First-principles data

Task: estimate the PBEsol result for H interstitial at the Σ3 (111)[1-10] symmetric tilt grain boundary in CsCl-type IrAl (A = 0.62 nm² per solute) (remark: not checked against measurements).
Answer: minimum segregation energy over all sites, referenced to an interstitial site in bulk IrAl (negative = attractive) -1.52 eV